silicon–nickel neutral-atom pair in isolation, lowest electronic state found, positive when Ni carries the partial positive charge by scalar-relativistic r2SCAN -> dipole moment function μ(R) at R = 0.2 Å -5.74 D, dipole moment function μ(R) at R = 0.25 Å -4.20 D, dipole moment function μ(R) at R = 0.3 Å -3.99 D, dipole moment function μ(R) at R = 0.35 Å -2.33 D, dipole moment function μ(R) at R = 0.4 Å 0.09 D, dipole moment function μ(R) at R = 0.45 Å -0.08 D
gaseous NbF5(NMe3) by PBE0-D3(BJ) -> μ 4.93 D, highest occupied molecular orbital eigenvalue, ε<sub>HOMO</sub> -9.01 eV, calculated HOMO/LUMO gap, ΔE<sub>H</sub>-L 6.55 eV, ZPE 356.3 kJ mol⁻¹, standard molar entropy S°_m(298 K) 471 J/(mol K), harmonic ν̃ of the most intense IR band 671 cm⁻¹
gaseous Mg(vinyl)Cl by PBE0-D3(BJ) -> μ 2.08 D, highest occupied molecular orbital eigenvalue, ε<sub>HOMO</sub> -7.65 eV, calculated HOMO/LUMO gap, ΔE<sub>H</sub>-L 6.50 eV, ZPE 111.0 kJ mol⁻¹, standard molar entropy S°_m(298 K) 319 J/(mol K), harmonic ν̃ of the most intense IR band 631 cm⁻¹
gaseous GaMe3(PMe3), name: trimethyl(trimethylphosphine)gallium by ωB97M-V without VV10//ωB97X-D3(BJ) -> dipole moment μ 5.06 D
copper–tungsten neutral-atom pair in isolation, lowest electronic state found, positive when W carries the partial positive charge by scalar-relativistic r2SCAN -> dipole moment function μ(R) at R = 0.35 Å -2.05 D, dipole moment function μ(R) at R = 0.4 Å 1.15 D, dipole moment function μ(R) at R = 0.45 Å 1.69 D, dipole moment function μ(R) at R = 0.5 Å 1.25 D, dipole moment function μ(R) at R = 0.6 Å 4.39 D, dipole moment function μ(R) at R = 0.7 Å 3.20 D
gaseous ZrEt by PBE0-D3(BJ) (remark: a ground state's spin is unsure) -> μ 0.49 D, highest occupied molecular orbital eigenvalue, ε<sub>HOMO</sub> -4.44 eV, calculated HOMO/LUMO gap, ΔE<sub>H</sub>-L 2.79 eV, ZPE 161.3 kJ mol⁻¹, standard molar entropy S°_m(298 K) 314 J/(mol K), harmonic ν̃ of the most intense IR band 3026 cm⁻¹
gaseous GaC14H32NO, the monomer of Ga2(C6H14NO)2(tBu)4 (C6H14NO has SMILES CC(C)(C)NCC[O-]), from the crystal with space group P21/c, 2 formula units per primitive cell by rev-vdW-DF2 -> μ 5.26 D
gaseous TaCp(CO)4 by PBE0-D3(BJ) -> molecular dipole moment 4.55 D, orbital energy of the HOMO, ε<sub>HOMO</sub> -6.04 eV, calculated energy gap between the HOMO and LUMO 4.44 eV, zero-point energy 309.6 kJ mol⁻¹, S° at 298 K 502 J/(mol K)
gaseous [La(NEtMe)3]2 by PBE0-D3(BJ) -> μ 1.02 D, highest occupied molecular orbital eigenvalue, ε<sub>HOMO</sub> -5.18 eV, calculated HOMO/LUMO gap, ΔE<sub>H</sub>-L 4.65 eV, ZPE 1713.6 kJ mol⁻¹, standard molar entropy S°_m(298 K) 1025 J/(mol K), harmonic ν̃ of the most intense IR band 2928 cm⁻¹
gaseous P(SiMe3)3 by PBE0-D3(BJ) -> μ 1.18 D, highest occupied molecular orbital eigenvalue, ε<sub>HOMO</sub> -6.25 eV, calculated HOMO/LUMO gap, ΔE<sub>H</sub>-L 5.93 eV, ZPE 886.6 kJ mol⁻¹, standard molar entropy S°_m(298 K) 658 J/(mol K), harmonic ν̃ of the most intense IR band 843 cm⁻¹
gaseous WMeCl5 by PBE0-D3(BJ) -> μ 1.64 D, highest occupied molecular orbital eigenvalue, ε<sub>HOMO</sub> -8.19 eV, calculated HOMO/LUMO gap, ΔE<sub>H</sub>-L 3.46 eV, ZPE 113.0 kJ mol⁻¹, standard molar entropy S°_m(298 K) 448 J/(mol K), harmonic ν̃ of the most intense IR band 381 cm⁻¹
gaseous ZrCl3(NEtMe), name: trichloro(ethylmethylamido)zirconium by ωB97M-V without VV10//ωB97X-D3(BJ) -> dipole moment μ 3.87 D